DFT results

r2SCAN-D4//rev-vdW-DF2 gives solid Au(CNtBu)(CF3) (CF3 has SMILES F[C-](F)F) (molecular crystal, space group P21/c, 8 formula units per primitive cell, an ordered model of a disordered crystal) (remark: the same calculation in rev-vdW-DF2 missed its lab check on differences between like compounds) an enthalpy of sublimation at 298 K of 104.9 kJ mol⁻¹.